First-principles data

La4Ni8AgPtSb6 in I-42m
functional: BEEF-vdW
computed band gap: 0.00 eV

β-UCdO$_4$, ε_[001] = +0.8%, uniaxial
functional: r2SCAN
remark: without LO-TO splitting
highest optical phonon frequency at Γ: 721 cm^-1

Sr$_2$Sc$_2$O$_5$ in No. 123, under biaxial strain of -0.75% in the (100) plane
functional: mBJ
computed smallest direct gap: 4.095 eV

YCuS$_2$ in No. 62
functional: DD-r2SCANH
computed band gap: 2.99 eV